{"formula": "NbCo2", "sg": "Fd-3m", "case": "Nb-site Ru (RuNb), 1 of 8 replaced", "xc": "HISS", "remark": "doubtful: the cells may be in different spin or electronic states, so their differences needn't come from the stated change", "density of electronic states g(E) within roughly 0.4 eV on either side of the Fermi level [states/eV per atom]": 0.361, "M_tot per cell [μ_B]": 35.54}
{"formula": "Sc2Te", "sg": "P4/nmm", "xc": "LDA", "density of electronic states g(E) within roughly 0.4 eV on either side of the Fermi level [states/eV per atom]": 1.044}
{"formula": "ZrPd2", "sg": "I4/mmm", "xc": "r2SCAN", "density of electronic states g(E) within roughly 0.4 eV on either side of the Fermi level [states/eV per atom]": 0.514}
{"formula": "Hf4GaSnN2", "sg": "P-6m2", "case": "Zr substituting for Hf (site 2 of 2), 1 in 16", "xc": "rev-vdW-DF2", "remark": "doubtful", "density of electronic states g(E) within roughly 0.4 eV on either side of the Fermi level [states/eV per atom]": 0.359}
{"formula": "Nb2Mn2FeAl", "sg": "Cmcm", "xc": "PBEsol", "density of electronic states g(E) within roughly 0.4 eV on either side of the Fermi level [states/eV per atom]": 0.988, "degree of spin polarisation around EF [%]": 33.95, "GH [GPa]": 102.2, "isotropic Young's modulus in the Voigt–Reuss–Hill (VRH) scheme [GPa]": 265.0, "highest zone-center phonon frequency of the computed cell [1/cm]": 450.1, "largest local spin magnetic moment μ_spin [μ_B]": 1.525}
{"formula": "La2Pd4InGe3", "sg": "P-4m2", "case": "neutral Pd-on-Ge antisite (4-fold site), 30-atom cell", "xc": "HSE06", "density of electronic states g(E) within roughly 0.4 eV on either side of the Fermi level [states/eV per atom]": 0.507}
{"formula": "La3SnO3", "sg": "P-1", "xc": "PBEsol", "remark": "doubtful", "density of electronic states g(E) within roughly 0.4 eV on either side of the Fermi level [states/eV per atom]": 0.232}
{"formula": "Nb5C4N", "sg": "R-3m", "case": "neutral N-on-C antisite (site 2 of 2), 40-atom cell", "xc": "r2SCAN", "density of electronic states g(E) within roughly 0.4 eV on either side of the Fermi level [states/eV per atom]": 0.376}
{"formula": "Pt2PdNi5", "sg": "R3m", "case": "Ni-site Ag (AgNi) (site 1 of 5), 20% Ag doping", "xc": "r2SCAN", "density of electronic states g(E) within roughly 0.4 eV on either side of the Fermi level [states/eV per atom]": 0.811, "degree of spin polarisation around EF [%]": -58.12, "M_tot per cell [μ_B]": 3.693, "largest local spin magnetic moment μ_spin [μ_B]": 0.939}
{"formula": "Zr2Pt9Sn", "sg": "P4/mmm", "case": "neutral Sn-on-Pt antisite (site 2 of 4), 24-atom cell", "xc": "optB88-vdW", "density of electronic states g(E) within roughly 0.4 eV on either side of the Fermi level [states/eV per atom]": 0.530}
{"formula": "TaSi2", "sg": "P3112", "case": "Ta-site Ga (GaTa), 1 of 9 replaced", "xc": "r²SCAN+SOC", "remark": "doubtful: the average over energy may be far from the value at the Fermi level itself, and can even change the other way", "density of electronic states g(E) within roughly 0.4 eV on either side of the Fermi level [states/eV per atom]": 0.275}
{"formula": "TlPdF3", "sg": "Pm-3m", "xc": "PBEsol", "density of electronic states g(E) within roughly 0.4 eV on either side of the Fermi level [states/eV per atom]": 0.270}
{"formula": "Ag6InAl", "sg": "P4/mmm", "case": "Ag-site Cd (CdAg) (next to 8 Ag, 2 Al and 2 In), 1 of 24 replaced", "xc": "HISS", "density of electronic states g(E) within roughly 0.4 eV on either side of the Fermi level [states/eV per atom]": 0.240}
{"formula": "Ti4O5", "sg": "I4/m", "case": "Ti-site Pb (PbTi), 1 of 16 replaced", "xc": "HSE06", "remark": "doubtful: the cell isn't fully relaxed", "density of electronic states g(E) within roughly 0.4 eV on either side of the Fermi level [states/eV per atom]": 0.227}
{"formula": "Ag5Al", "sg": "Cmmm", "case": "neutral vacant Ag site (VAg) (site 1 of 3), cell size N_atoms = 36", "xc": "PBEsol", "remark": "doubtful", "density of electronic states g(E) within roughly 0.4 eV on either side of the Fermi level [states/eV per atom]": 0.307}
{"formula": "Sn2GeSi", "sg": "Cm", "case": "neutral interstitial O (O_i), cell size N_atoms = 24", "xc": "HSE03", "remark": "doubtful: the average over energy may be far from the value at the Fermi level itself, and can even change the other way", "density of electronic states g(E) within roughly 0.4 eV on either side of the Fermi level [states/eV per atom]": 0.021}
{"formula": "Ti2TlC MAX phase", "xc": "rSCAN", "density of electronic states g(E) within roughly 0.4 eV on either side of the Fermi level [states/eV per atom]": 0.356}
{"formula": "double perovskite Ba2LiOsO6", "case": "neutral vacant Li site (VLi), cell size N_atoms = 40", "xc": "r²SCAN+rVV10", "density of electronic states g(E) within roughly 0.4 eV on either side of the Fermi level [states/eV per atom]": 0.469}
{"formula": "TiNiSi", "sg": "P-62m", "xc": "HSEsol", "density of electronic states g(E) within roughly 0.4 eV on either side of the Fermi level [states/eV per atom]": 0.382}
{"formula": "Ca3Ag2Al7", "sg": "R-3m", "case": "neutral C interstitial, 48-atom cell", "xc": "PBEsol", "density of electronic states g(E) within roughly 0.4 eV on either side of the Fermi level [states/eV per atom]": 0.379}
{"formula": "PtNi3Si2", "sg": "P4mm", "case": "Si-site Ge (GeSi) (next to 5 Ni and 4 Pt), 1 of 8 replaced", "xc": "HSE06", "density of electronic states g(E) within roughly 0.4 eV on either side of the Fermi level [states/eV per atom]": 0.148}
{"formula": "TaPd7", "sg": "C2/m", "case": "neutral Pd vacancy (next to 12 Pd), 32-atom cell", "xc": "r2SCAN", "density of electronic states g(E) within roughly 0.4 eV on either side of the Fermi level [states/eV per atom]": 0.567}
{"formula": "La2Sc2Ge2C", "sg": "I4/mmm", "xc": "optB88-vdW", "remark": "doubtful: the average over energy may be far from the value at the Fermi level itself, and can even change the other way", "density of electronic states g(E) within roughly 0.4 eV on either side of the Fermi level [states/eV per atom]": 0.329}
{"formula": "Ni5In3", "sg": "Cmmm", "xc": "PBEsol", "remark": "doubtful: the average over energy may be far from the value at the Fermi level itself, and can even change the other way", "density of electronic states g(E) within roughly 0.4 eV on either side of the Fermi level [states/eV per atom]": 0.576}
{"formula": "GdPt2Si2", "sg": "P4/nmm", "case": "Co substituting for Pt (5-fold site), 12.5% Co", "xc": "HSE06", "density of electronic states g(E) within roughly 0.4 eV on either side of the Fermi level [states/eV per atom]": 0.387, "degree of spin polarisation around EF [%]": 0.32, "M_tot per cell [μ_B]": 28.71, "largest local spin magnetic moment μ_spin [μ_B]": 7.125}
{"formula": "Rh2Ag3AuZn6", "sg": "I4mm", "xc": "r²SCAN+SOC", "density of electronic states g(E) within roughly 0.4 eV on either side of the Fermi level [states/eV per atom]": 0.248, "enthalpy of mixing ΔH_mix from the P4/mmm end members RhAu2Zn3 and RhAg2Zn3 [meV atom⁻¹]": -8.948}
{"formula": "Ba2CuGa7", "sg": "C222", "case": "Ga-site Sn (SnGa) (site 1 of 5), 1 of 21 replaced", "xc": "r²SCAN+SOC", "density of electronic states g(E) within roughly 0.4 eV on either side of the Fermi level [states/eV per atom]": 0.321}
{"formula": "Pt3GaO8", "sg": "R-3m", "case": "neutral Ga self-interstitial (Ga_i), cell size N_atoms = 24", "xc": "GAM", "density of electronic states g(E) within roughly 0.4 eV on either side of the Fermi level [states/eV per atom]": 0.344}
{"formula": "Ba2PtZn3Ga4", "sg": "P-4m2", "xc": "r²SCAN+SOC", "density of electronic states g(E) within roughly 0.4 eV on either side of the Fermi level [states/eV per atom]": 0.439}
{"formula": "tetragonal Mo5Si3", "case": "Mo-site vanadium (6-fold site), 5% V doping", "xc": "LDA", "density of electronic states g(E) within roughly 0.4 eV on either side of the Fermi level [states/eV per atom]": 0.662}
{"formula": "A15 Nb3Ir", "case": "Nb-site Re (ReNb), 1 of 24 replaced", "xc": "HSE06", "density of electronic states g(E) within roughly 0.4 eV on either side of the Fermi level [states/eV per atom]": 0.512}
{"formula": "YCo2AlC", "sg": "Cmcm", "case": "Cu substituting for Co, 1 in 12", "xc": "HSEsol", "density of electronic states g(E) within roughly 0.4 eV on either side of the Fermi level [states/eV per atom]": 0.332}